Relaxed structures from a DFT study of interstitial Be at the 90° Shockley partial in Si (Fd-3m)

They can include metastable forms and reference structures, such as a clean host or a free molecule. Learned potentials proposed many of the starting structures, and made any amorphous part.

The defect in the dipole's cell (BeSi576, charge +1, net moment 1 μB), relaxed in r2SCAN:
577
Lattice="18.8433 -18.9121 -0.0004 21.0148 18.9121 -0.0003 0 0 15.3992" pbc="T T T"
Si 16.458 -12.989 0.044
Si 23.082 -12.992 0.044
Si 18.673 -12.202 0.038
Si 25.255 -12.16 0.038
Si 11.93 -9.85 0.029
Si 7.476 -6.656 0.05
Si 9.706 -5.788 0.046
Si 30.745 3.376 0.047
Si 30.721 5.796 0.035
Si 32.953 6.663 0.043
Si 26.255 9.059 0.001
Si 28.495 9.857 0.031
Si 15.178 12.162 0.03
Si 21.756 12.211 0.036
Si 17.35 12.999 0.036
Si 23.971 12.998 0.046
Si 21.008 -16.152 0.098
Si 16.559 -15.348 0.084
Si 9.696 -3.372 0.067
Si 31.857 -2.928 0.092
Si 5.07 -2.748 0.106
Si 35.363 2.757 0.094
Si 8.646 2.897 0.128
Si 4.34 3.567 0.1
Si 17.256 15.35 0.086
Si 23.874 15.358 0.088
Si 19.429 16.162 0.093
Si 37.956 -0.393 0.177
Si 2.483 0.403 0.187
Si 35.699 0.401 0.227
Si 31.447 -0.622 0.278
Si 4.74 -0.393 0.257
Si 9.09 0.619 0.531
Si 11.358 0.628 1.425
Si 29.019 -0.513 1.667
Si 15.738 -0.396 1.693
Si 24.619 0.419 1.737
Si 26.437 -3.576 1.819
Si 13.147 -3.474 1.824
Si 19.891 -3.544 1.834
Si 28.657 -2.862 1.824
Si 15.447 -2.742 1.821
Si 22.125 -2.736 1.83
Si 22.373 -0.384 1.775
Si 17.998 0.395 1.76
Si 18.281 2.744 1.819
Si 24.956 2.759 1.834
Si 11.775 2.91 1.784
Si 27.258 3.49 1.842
Si 13.989 3.596 1.804
Si 20.516 3.552 1.834
Si 14.053 5.934 1.844
Si 15.291 -9.843 1.927
Si 21.947 -9.843 1.92
Si 28.519 -9.801 1.87
Si 17.523 -9.058 1.917
Si 24.143 -9.035 1.911
Si 30.743 -6.792 1.871
Si 17.554 -6.695 1.877
Si 24.161 -6.69 1.875
Si 13.084 -5.855 1.879
Si 19.787 -5.903 1.871
Si 26.369 -5.918 1.859
Si 20.628 5.91 1.87
Si 27.335 5.87 1.885
Si 16.259 6.7 1.866
Si 22.861 6.703 1.881
Si 9.685 6.795 1.862
Si 16.284 9.044 1.906
Si 22.898 9.065 1.918
Si 11.903 9.802 1.865
Si 25.13 9.848 1.931
Si 18.479 9.852 1.916
Si 17.697 -16.142 2.017
Si 19.894 -15.349 2.015
Si 13.085 -13.026 1.974
Si 19.787 -12.993 1.969
Si 15.314 -12.215 1.962
Si 21.985 -12.198 1.963
Si 10.814 -9.026 1.956
Si 10.827 -6.621 1.958
Si 32.923 -5.993 1.961
Si 6.32 -5.887 1.98
Si 32.881 -3.665 2.044
Si 6.247 -3.514 2.018
Si 35.001 -2.758 2.018
Si 8.467 -2.649 2.028
Si 31.942 2.647 2.005
Si 5.438 2.767 2.035
Si 34.172 3.511 2.005
Si 7.566 3.659 2.041
Si 7.506 5.991 1.969
Si 29.597 6.625 1.953
Si 29.611 9.032 1.955
Si 18.446 12.206 1.957
Si 25.108 12.219 1.966
Si 20.643 13.002 1.967
Si 20.54 15.357 2.011
Si 22.736 16.151 2.02
Si 1.413 -0.401 2.105
Si 34.574 -0.419 2.146
Si 39.02 0.41 2.097
Si 5.807 0.421 2.206
Si 32.245 0.285 2.281
Si 8.086 -0.311 2.39
Si 12.372 -0.304 3.42
Si 14.665 0.406 3.594
Si 27.882 0.356 3.561
Si 25.412 -2.749 3.742
Si 12.025 -2.647 3.741
Si 19.066 -0.4 3.696
Si 25.641 -0.399 3.655
Si 21.314 0.412 3.708
Si 14.995 2.749 3.721
Si 17.217 3.538 3.747
Si 10.773 3.757 3.735
Si 18.635 -9.845 3.847
Si 25.223 -9.827 3.84
Si 14.167 -9.051 3.848
Si 20.85 -9.052 3.839
Si 27.42 -9.053 3.796
Si 14.195 -6.669 3.808
Si 20.877 -6.695 3.801
Si 27.42 -6.734 3.783
Si 29.638 -6.058 3.778
Si 16.449 -5.904 3.797
Si 23.09 -5.892 3.795
Si 29.667 -3.754 3.761
Si 16.547 -3.541 3.753
Si 23.19 -3.538 3.756
Si 18.808 -2.752 3.756
Si 28.371 2.679 3.768
Si 21.599 2.762 3.757
Si 23.858 3.555 3.766
Si 17.324 5.894 3.787
Si 23.966 5.916 3.803
Si 10.779 6.062 3.775
Si 12.997 6.739 3.773
Si 19.537 6.699 3.799
Si 26.222 6.679 3.816
Si 13.003 9.06 3.795
Si 19.572 9.057 3.836
Si 15.201 9.829 3.835
Si 21.787 9.851 3.848
Si 21.008 -16.153 3.947
Si 16.552 -15.351 3.931
Si 16.453 -12.992 3.892
Si 23.082 -12.993 3.894
Si 18.669 -12.205 3.887
Si 25.254 -12.16 3.888
Si 11.928 -9.852 3.879
Si 7.477 -6.656 3.899
Si 9.706 -5.788 3.895
Si 9.697 -3.372 3.917
Si 35.353 2.755 3.94
Si 30.72 3.371 3.905
Si 4.341 3.567 3.949
Si 30.714 5.791 3.89
Si 32.946 6.659 3.894
Si 26.255 9.059 3.851
Si 28.495 9.856 3.88
Si 15.174 12.161 3.882
Si 21.757 12.211 3.886
Si 17.344 13.001 3.885
Si 23.972 12.997 3.896
Si 17.249 15.354 3.938
Si 23.875 15.357 3.938
Si 19.424 16.161 3.941
Si 31.786 -2.882 3.966
Si 5.07 -2.749 3.955
Si 37.925 -0.396 4.012
Si 2.485 0.403 4.035
Si 8.647 2.897 3.978
Si 4.741 -0.393 4.107
Si 35.653 0.395 4.055
Si 31.282 -0.609 4.311
Si 9.091 0.619 4.38
Si 29.039 -0.62 5.307
Si 11.359 0.629 5.274
Si 15.737 -0.396 5.546
Si 22.376 -0.386 5.635
Si 17.997 0.395 5.615
Si 24.62 0.417 5.604
Si 11.775 2.91 5.635
Si 28.52 -9.798 5.718
Si 30.739 -6.786 5.714
Si 17.556 -6.693 5.727
Si 24.159 -6.698 5.723
Si 13.084 -5.855 5.729
Si 19.788 -5.903 5.722
Si 26.364 -5.93 5.703
Si 26.425 -3.593 5.672
Si 13.147 -3.474 5.675
Si 19.896 -3.544 5.684
Si 28.637 -2.904 5.651
Si 15.447 -2.742 5.673
Si 22.131 -2.737 5.681
Si 18.281 2.743 5.67
Si 24.956 2.758 5.688
Si 27.255 3.497 5.701
Si 13.988 3.597 5.654
Si 20.516 3.551 5.686
Si 14.052 5.936 5.695
Si 20.629 5.91 5.721
Si 27.333 5.873 5.74
Si 16.259 6.7 5.716
Si 22.861 6.703 5.733
Si 9.685 6.798 5.712
Si 11.903 9.809 5.717
Si 13.09 -13.017 5.824
Si 19.785 -12.995 5.817
Si 15.318 -12.21 5.812
Si 21.983 -12.201 5.812
Si 15.293 -9.839 5.777
Si 21.944 -9.847 5.769
Si 17.525 -9.056 5.767
Si 10.814 -9.026 5.805
Si 24.14 -9.041 5.761
Si 10.827 -6.621 5.808
Si 32.918 -5.982 5.807
Si 6.321 -5.888 5.829
Si 7.507 5.992 5.819
Si 29.595 6.628 5.806
Si 16.284 9.043 5.755
Si 29.61 9.034 5.806
Si 22.899 9.065 5.769
Si 25.131 9.847 5.782
Si 18.479 9.853 5.765
Si 18.444 12.207 5.804
Si 25.109 12.217 5.816
Si 20.642 13.003 5.815
Si 17.693 -16.143 5.862
Si 19.891 -15.35 5.862
Si 32.866 -3.65 5.877
Si 6.248 -3.515 5.867
Si 34.994 -2.758 5.87
Si 8.468 -2.649 5.877
Si 1.406 -0.401 5.945
Si 39.008 0.408 5.93
Si 31.955 2.66 5.861
Si 5.439 2.768 5.884
Si 34.179 3.523 5.854
Si 7.567 3.661 5.89
Si 20.54 15.359 5.858
Si 22.736 16.152 5.868
Si 34.608 -0.414 6.017
Si 5.811 0.422 6.053
Si 8.089 -0.312 6.239
Si 32.32 0.316 6.172
Si 12.37 -0.305 7.27
Si 28.038 0.318 7.31
Si 14.662 0.406 7.445
Si 25.745 -0.396 7.473
Si 27.421 -9.051 7.646
Si 27.424 -6.731 7.63
Si 29.642 -6.052 7.627
Si 16.451 -5.902 7.647
Si 23.096 -5.888 7.643
Si 29.655 -3.748 7.6
Si 16.55 -3.54 7.604
Si 23.201 -3.532 7.608
Si 18.812 -2.752 7.606
Si 25.422 -2.739 7.588
Si 12.024 -2.647 7.591
Si 19.069 -0.4 7.55
Si 21.319 0.411 7.565
Si 14.994 2.75 7.571
Si 28.398 2.66 7.603
Si 21.601 2.761 7.61
Si 17.217 3.537 7.598
Si 23.861 3.554 7.619
Si 10.772 3.758 7.585
Si 17.324 5.893 7.636
Si 10.778 6.064 7.625
Si 12.996 6.743 7.624
Si 19.537 6.699 7.649
Si 13.001 9.064 7.645
Si 16.457 -12.987 7.742
Si 23.083 -12.992 7.743
Si 18.673 -12.201 7.736
Si 25.255 -12.159 7.737
Si 11.93 -9.847 7.729
Si 18.638 -9.842 7.697
Si 25.224 -9.826 7.69
Si 14.169 -9.048 7.698
Si 20.853 -9.049 7.689
Si 7.476 -6.656 7.75
Si 14.197 -6.667 7.658
Si 20.882 -6.691 7.651
Si 9.706 -5.788 7.745
Si 30.72 5.8 7.74
Si 23.967 5.915 7.655
Si 26.222 6.679 7.671
Si 32.951 6.666 7.744
Si 19.573 9.057 7.685
Si 26.256 9.059 7.705
Si 15.2 9.832 7.682
Si 21.787 9.851 7.697
Si 28.495 9.857 7.731
Si 15.174 12.165 7.724
Si 21.758 12.21 7.733
Si 17.347 13 7.734
Si 23.973 12.997 7.745
Si 21.009 -16.152 7.794
Si 16.559 -15.347 7.78
Si 9.696 -3.372 7.767
Si 31.783 -2.886 7.811
Si 5.072 -2.749 7.803
Si 35.362 2.761 7.789
Si 8.646 2.898 7.828
Si 30.73 3.385 7.754
Si 4.341 3.568 7.798
Si 17.254 15.352 7.783
Si 23.877 15.357 7.785
Si 19.428 16.162 7.789
Si 37.952 -0.393 7.865
Si 2.487 0.404 7.874
Si 35.695 0.405 7.909
Si 4.742 -0.393 7.95
Si 31.338 -0.606 8.185
Si 9.089 0.619 8.231
Si 11.357 0.628 9.124
Si 29.085 -0.614 9.158
Si 15.736 -0.396 9.396
Si 24.683 0.406 9.427
Si 26.37 -5.922 9.549
Si 26.438 -3.585 9.519
Si 13.147 -3.474 9.524
Si 19.902 -3.541 9.535
Si 28.652 -2.892 9.502
Si 15.447 -2.741 9.521
Si 22.139 -2.735 9.53
Si 22.416 -0.386 9.475
Si 17.996 0.395 9.465
Si 18.281 2.744 9.52
Si 24.973 2.752 9.533
Si 11.774 2.91 9.484
Si 27.275 3.479 9.54
Si 13.987 3.598 9.504
Si 20.516 3.552 9.536
Si 14.051 5.937 9.544
Si 15.296 -9.835 9.627
Si 21.947 -9.843 9.618
Si 28.52 -9.796 9.568
Si 17.528 -9.053 9.617
Si 24.143 -9.037 9.61
Si 30.74 -6.78 9.564
Si 17.559 -6.69 9.577
Si 24.164 -6.693 9.572
Si 13.085 -5.854 9.579
Si 19.792 -5.9 9.571
Si 20.628 5.911 9.571
Si 27.341 5.862 9.589
Si 16.259 6.7 9.564
Si 22.861 6.703 9.583
Si 9.685 6.799 9.562
Si 16.285 9.042 9.6
Si 22.898 9.066 9.619
Si 11.902 9.814 9.569
Si 25.13 9.847 9.633
Si 18.48 9.851 9.613
Si 17.702 -16.139 9.711
Si 19.897 -15.346 9.712
Si 13.097 -13.01 9.673
Si 19.789 -12.991 9.667
Si 15.324 -12.205 9.662
Si 21.986 -12.197 9.662
Si 10.815 -9.024 9.656
Si 10.827 -6.62 9.659
Si 32.924 -5.987 9.655
Si 6.32 -5.886 9.68
Si 32.878 -3.657 9.712
Si 6.247 -3.514 9.717
Si 35.006 -2.759 9.716
Si 8.467 -2.649 9.727
Si 31.97 2.669 9.706
Si 5.438 2.768 9.734
Si 34.191 3.532 9.703
Si 7.566 3.661 9.74
Si 7.507 5.993 9.668
Si 29.599 6.63 9.656
Si 29.611 9.035 9.657
Si 18.448 12.204 9.651
Si 25.108 12.218 9.667
Si 20.645 13.001 9.663
Si 20.546 15.357 9.704
Si 22.741 16.152 9.716
Si 1.427 -0.399 9.792
Si 39.042 0.415 9.774
Si 34.656 -0.41 9.862
Si 5.804 0.421 9.903
Si 32.384 0.334 10.015
Si 8.084 -0.311 10.089
Si 12.369 -0.305 11.12
Si 28.052 0.32 11.169
Si 25.756 -0.398 11.336
Si 14.661 0.406 11.294
Si 29.691 -3.729 11.444
Si 25.432 -2.74 11.438
Si 12.023 -2.647 11.441
Si 19.078 -0.4 11.393
Si 21.334 0.41 11.399
Si 14.993 2.749 11.42
Si 17.215 3.539 11.447
Si 10.771 3.757 11.435
Si 18.641 -9.839 11.547
Si 25.227 -9.822 11.539
Si 14.171 -9.046 11.547
Si 20.855 -9.047 11.538
Si 27.424 -9.045 11.496
Si 14.198 -6.666 11.508
Si 20.884 -6.689 11.5
Si 27.426 -6.722 11.479
Si 29.645 -6.04 11.481
Si 16.452 -5.901 11.496
Si 23.098 -5.886 11.491
Si 16.55 -3.539 11.453
Si 23.206 -3.53 11.46
Si 18.812 -2.751 11.454
Si 28.411 2.664 11.462
Si 21.605 2.761 11.456
Si 23.867 3.55 11.461
Si 17.323 5.895 11.486
Si 23.97 5.912 11.502
Si 10.778 6.063 11.474
Si 12.996 6.742 11.474
Si 19.536 6.7 11.498
Si 26.226 6.672 11.517
Si 13.002 9.063 11.494
Si 19.572 9.058 11.535
Si 15.204 9.824 11.529
Si 21.786 9.852 11.547
Si 21.009 -16.151 11.646
Si 16.568 -15.341 11.63
Si 16.463 -12.983 11.591
Si 23.084 -12.99 11.594
Si 18.677 -12.198 11.586
Si 25.256 -12.156 11.587
Si 11.932 -9.846 11.579
Si 7.475 -6.655 11.599
Si 9.706 -5.788 11.595
Si 9.695 -3.372 11.617
Si 35.375 2.767 11.636
Si 30.745 3.385 11.603
Si 4.341 3.569 11.649
Si 30.725 5.801 11.589
Si 32.956 6.668 11.594
Si 26.257 9.055 11.553
Si 28.495 9.858 11.581
Si 15.182 12.154 11.568
Si 21.757 12.212 11.585
Si 17.353 12.995 11.582
Si 23.971 12.999 11.596
Si 17.264 15.346 11.627
Si 23.875 15.359 11.637
Si 19.437 16.161 11.635
Si 31.822 -2.883 11.653
Si 5.07 -2.748 11.655
Si 37.991 -0.391 11.702
Si 2.484 0.404 11.733
Si 35.756 0.417 11.737
Si 8.645 2.897 11.677
Si 4.74 -0.392 11.805
Si 31.419 -0.595 11.996
Si 9.087 0.619 12.081
Si 29.166 -0.574 13.017
Si 11.356 0.628 12.974
Si 15.738 -0.396 13.242
Si 22.406 -0.385 13.321
Si 17.998 0.395 13.307
Si 24.668 0.411 13.274
Si 11.774 2.91 13.334
Si 28.52 -9.797 13.417
Si 30.746 -6.782 13.408
Si 17.559 -6.69 13.427
Si 24.161 -6.689 13.422
Si 13.084 -5.854 13.428
Si 19.792 -5.899 13.42
Si 26.37 -5.92 13.4
Si 26.428 -3.577 13.384
Si 13.147 -3.474 13.374
Si 19.898 -3.541 13.383
Si 28.656 -2.902 13.35
Si 15.447 -2.741 13.37
Si 22.135 -2.734 13.377
Si 18.281 2.744 13.368
Si 24.968 2.755 13.383
Si 27.271 3.478 13.39
Si 13.988 3.596 13.353
Si 20.516 3.552 13.382
Si 14.052 5.934 13.393
Si 20.629 5.91 13.419
Si 27.341 5.862 13.439
Si 16.258 6.701 13.416
Si 22.861 6.702 13.429
Si 9.685 6.798 13.411
Si 11.903 9.81 13.419
Si 13.103 -13.007 13.523
Si 19.788 -12.992 13.518
Si 15.328 -12.203 13.512
Si 21.986 -12.197 13.512
Si 15.298 -9.834 13.477
Si 21.947 -9.842 13.469
Si 17.529 -9.052 13.467
Si 10.815 -9.025 13.505
Si 24.144 -9.035 13.46
Si 10.827 -6.62 13.508
Si 32.936 -6.003 13.499
Si 6.319 -5.886 13.53
Si 32.902 -3.679 13.547
Si 7.507 5.993 13.518
Si 29.599 6.63 13.503
Si 16.284 9.044 13.454
Si 29.611 9.035 13.505
Si 22.898 9.065 13.467
Si 25.13 9.848 13.48
Si 18.48 9.852 13.465
Si 18.447 12.205 13.505
Si 25.108 12.219 13.515
Si 20.643 13.003 13.515
Si 17.699 -16.141 13.565
Si 19.895 -15.348 13.564
Si 6.246 -3.514 13.568
Si 35.021 -2.763 13.559
Si 8.466 -2.649 13.578
Si 39.025 0.411 13.643
Si 31.988 2.671 13.55
Si 5.438 2.769 13.585
Si 34.202 3.537 13.553
Si 7.566 3.661 13.59
Si 20.542 15.359 13.559
Si 22.737 16.153 13.569
Si 1.416 -0.399 13.653
Si 34.727 -0.406 13.674
Si 32.495 0.348 13.796
Si 5.805 0.421 13.756
Si 8.085 -0.311 13.94
Si 12.371 -0.305 14.969
Be 29.44 -1.425 15.093
Si 27.963 0.344 15.071
Si 14.664 0.406 15.142
Si 19.07 -0.4 15.239
Si 25.697 -0.393 15.205
Si 21.321 0.412 15.245
Si 27.421 -9.056 15.346
Si 27.404 -6.735 15.332
Si 29.63 -6.093 15.331
Si 16.45 -5.903 15.346
Si 23.095 -5.888 15.344
Si 29.701 -3.78 15.335
Si 16.548 -3.54 15.302
Si 23.191 -3.533 15.309
Si 18.809 -2.751 15.303
Si 25.411 -2.737 15.297
Si 12.024 -2.647 15.29
Si 14.995 2.749 15.27
Si 28.408 2.676 15.318
Si 21.6 2.762 15.304
Si 17.217 3.538 15.296
Si 23.861 3.553 15.31
Si 10.772 3.757 15.285
Si 17.324 5.894 15.336
Si 10.779 6.062 15.324
Si 12.998 6.738 15.322
Si 19.537 6.699 15.348
Si 13.005 9.059 15.343
Si 18.638 -9.842 15.397
Si 25.222 -9.826 15.39
Si 14.169 -9.049 15.397
Si 20.853 -9.049 15.389
Si 14.196 -6.668 15.358
Si 20.88 -6.692 15.35
Si 23.967 5.915 15.351
Si 26.222 6.678 15.364
Si 19.572 9.057 15.386
Si 15.202 9.83 15.384
Si 21.787 9.851 15.397
